[r²SCAN] TiCoSi in #62: mean atomic volume = 13 A^3/atom
[HSE06] VS in Pnma, (010) surface, 4.7 Å film (remark: doubtful): calculated energy gap = 0.2 eV
[HSE06] CaYPd6 in #123: density of states within about 0.4 eV of the Fermi energy = 0.357 states/eV per atom
[PBEsol] LaMnOTe2 in #12, Te-site Sb (3-fold site), site fraction 1/12 (remark: not the ground state): density of states within about 0.4 eV of the Fermi energy = 0.423 states/eV per atom, total magnetization of the cell = 22.86 Bohr magnetons, largest local spin magnetic moment μ_spin = 3.733 Bohr magnetons
[OFR2] LaRhNiSnAs(100) surface in #129, 4.3 Å thick layer: vacuum work function = 3.9 eV
[vdW-DF3-opt2] Zr2TiNi(110) surface in #99, 4.4 Å thick layer (remark: doubtful: it includes the strain energy of another functional's geometry): surface formation energy = 1.8 J/m²
[r²SCANh] In5NP2As2 in Cm, neutral In vacancy (site 3 of 5), 30-atom cell (remark: doubtful): total magnetization of the cell = 0.500 Bohr magnetons, largest local spin magnetic moment μ_spin = 0.066 Bohr magnetons
[vdW-DF3-opt2] Ru2Ni3Al5 in #65: density of states within about 0.4 eV of the Fermi energy = 0.441 states/eV per atom
[r²SCAN] V5P3 in #193, neutral antisite P on the vanadium sublattice (8-fold site), calculated in a cell of 32 atoms: density of states within about 0.4 eV of the Fermi energy = 0.806 states/eV per atom
[r²SCAN] CaNiCN in P4/nmm, O substituting for N, 1 in 8: density of states within about 0.4 eV of the Fermi energy = 0.297 states/eV per atom
[r²SCAN+D3(BJ)] Hf3ZrSe6Te2 in P2/m, neutral H interstitial, 24-atom cell: density of states within about 0.4 eV of the Fermi energy = 0.163 states/eV per atom
[MACE-MPA-0 (machine-learned potential)] Sc2Zr2Fe2Si3Ge in #8: bulk elastic modulus = 129 GPa